Task: estimate the r2SCAN meta-GGA result for PaGeTe (space group I4/mmm).
Answer: mean atomic volume 25.2 A^3/atom

Q: What does r²SCAN+rVV10 give for triclinic Li$_4$CdGe$_2$Te$_2$Se$_5$ (space group P1)?
A: The computed bandgap energy is 1.96 eV.